According to DFT (r2SCAN), tetragonal Ta3Nb4 (I4/mmm, #139) has an E_f of 0.0 eV/atom.

At the PET-MAD-S 1.6+D3(BJ) (machine-learned potential) level, BaAuSbTe3 (P21/m) shows an E_f of -0.7 eV/atom.

At the PET-MAD-S 1.6 (machine-learned potential) level, orthorhombic BeCd2Te3 (Cmc2_1, #36) shows an E_f of -0.5 eV/atom.

At the DFT (r2SCAN) level, LuMn2C2 (Fddd) shows an E_f of -0.3 eV/atom.

According to MACE-MPA-0 (machine-learned potential), orthorhombic Ca2GeP2 (Cmc2_1, #36) has an E_f of -0.8 eV/atom.

According to DFT (PBEsol), Ga4Te5Se (P1) has an E_f of -0.3 eV/atom.

According to PET-MAD-S 1.6 (machine-learned potential), Fr4K2ICl5 (P-3m1) has an E_f of -2.1 eV/atom.

According to DFT (r2SCAN), Ga3NPSb (P3m1) has an E_f of -0.1 eV/atom.

At the PET-MAD-S 1.6 (machine-learned potential) level, monoclinic BiSb3S3Te3 (Pm, #6) (remark: doubtful: it includes the strain energy of another functional's geometry) shows an E_f of -0.2 eV/atom.

At the PET-OMAD-S (machine-learned potential) level, orthorhombic In3BP4 (Pmm2, #25) shows an E_f of -0.1 eV/atom.

At the DFT (PBEsol) level, orthorhombic TiCoGa2 (Cmcm, #63) shows an E_f of -0.4 eV/atom.

According to DFT (r2SCAN), tetragonal Fe5B2Ga (I4/mcm, #140) has an E_f of -0.2 eV/atom.

At the DFT (r2SCAN) level, BaAu2SnSe2S2 (C2) shows an E_f of -0.9 eV/atom.

At the LAK level, triclinic Y8Si3Ge5O28 (P1, #1) (remark: doubtful: it includes the strain energy of another functional's geometry) shows an E_f of -3.1 eV/atom.

At the rVV10 level, a 2D slab of triclinic TeSeF (P-1, #2) (1-layer) shows an E_f of -0.7 eV/atom.

At the MS-PBEl level, rhombohedral PtAg (R-3m, #166) (remark: doubtful: it includes the strain energy of another functional's geometry) shows an E_f of 0.0 eV/atom.

At the DFT (PBEsol) level, monoclinic Nb2AsP (Cm, #8) shows an E_f of -0.9 eV/atom.

At the r²SCAN+rVV10 level, monoclinic CoTa2Se6 (C2/m, #12) shows an E_f of -0.7 eV/atom.

At the DFT (r2SCAN) level, Ba2ZnNSb (P21/m) shows an E_f of -0.9 eV/atom.

At the DFT (PBEsol) level, tetragonal HfPt7 (I4/mmm, #139) shows an E_f of -0.6 eV/atom.

According to hybrid DFT (HSE06), orthorhombic Ag2Cu4BiAsSe8 (Amm2, #38) has an E_f of -0.2 eV/atom.

According to DFT (r2SCAN), antiferroelectric PZO has an E_f of -2.7 eV/atom.

According to MACE-MPA-0 (machine-learned potential), monoclinic Hf4Ta3MoGe4 (Pm, #6) has an E_f of -0.6 eV/atom.

At the DFT (PBEsol) level, tetragonal CrCoPt2 (I4/mmm, #139) (remark: not the ground state) shows an E_f of -0.1 eV/atom.